First-principles data

Sn$_2$Sc$_8$SeS$_5$ [Immm] was studied in r2SCAN+SOC (remark: doubtful: it includes the strain energy of another functional's geometry), where its energy of mixing from Sc4SnSe3 and Sc4SnS3 in the Cmmm structure equals 16.75 meV/atom.